DFT results

WC (tungsten carbide) in P-6m2, fluorine trapped by the carbon vacancy
functional: DFT (r2SCAN)
remark: not checked against measurements
log10 of the vacancies per host atom needed to trap half of the F (100 °C): -61.9
log10 of the vacancies per host atom needed to trap half of the F (400 °C): -34.7
log10 of the vacancies per host atom needed to trap half of the F (800 °C): -22.2

Ti2CN in I4_1/amd, fluorine trapped by the carbon vacancy
functional: r²SCAN+rVV10 on rescaled r²SCAN geometries
remark: not checked against measurements; the lowest interstitial has a host atom off its site, which may take a high barrier to reach; in the undisturbed crystal it would dissolve less, bind to vacancies much more strongly and perhaps move faster; the lone vacancy reconstructs, with one N atom moved from its own site to a site of C
log10 of the vacancies per host atom needed to trap half of the F (100 °C): -70.0
log10 of the vacancies per host atom needed to trap half of the F (400 °C): -38.8
log10 of the vacancies per host atom needed to trap half of the F (800 °C): -24.3